DFT results

Task: estimate the r2SCAN ΔSCF on r2SCAN+rVV10 geometries result for a surface Cu atom (bonded to 9 Cu, and to W of the adsorbate; 0.3 Å below the adsorbate-free surface's top heavy atom) beside the adsorbed product of the step WCl5 → WCl4* + Cl* on bare Cu(100) slab (areal coverage of 0.99 per square nanometer) (remark: its lab check passed, but had no case like this; may be in another magnetic state; the product may have lower forms).
Answer: E$_B$(Cu 2p3/2) (E$_F$ = 0, calibrated to one experimental line) 932.76 eV, Cu 2p3/2 binding energy shift relative to the substrate peak -0.04 eV, Cu 2p3/2 XPS shift due to initial-state effects, measured from the substrate's own peak 0.66 eV and final-state term of ΔE$_B$(Cu 2p3/2) relative to the substrate peak -0.70 eV

Task: estimate the HSE06 ΔSCF on r2SCAN+rVV10 geometries result for a surface Cu atom (bonded to 2 H and O, and to B of the adsorbate; 0.5 Å below the adsorbate-free surface's top heavy atom) beside reacted B2H6 (rearranged) on Cu$_2$O(111) (clean surface) (areal coverage of 0.81 per square nanometer) (remark: its lab check passed, but had no case like this; another termination may be more stable; the surface is metastable, as it has a lower form; includes a rearrangement of the slab; its calibration, in a metal, may not carry over; other products may be lower; less sure for a transition metal in a compound).
Answer: BE(Cu 2p3/2) relative to E$_{vac}$ of the surface prior to adsorption (single-line experimental calibration) 937.94 eV